F⁻-induced Ge–Si bond scission in the SiGe model cluster Ge(SiH3)(OH)2-SiH3 in water, microsolvated by 2 extra waters, 1 mol/L etchant, associative route / DLPNO-CCSD(T)/CBS//B3LYP-D4 plus ωB97M-V/SMD solvation (remark: this method missed its lab check; the change with temperature is unreliable; ωB97M-V's barriers for Ge and SiGe are far above those from measured etch rates) / log10 of the Eyring rate per bond in s⁻¹ (80 °C, 1 mol/L of etchant): -5.6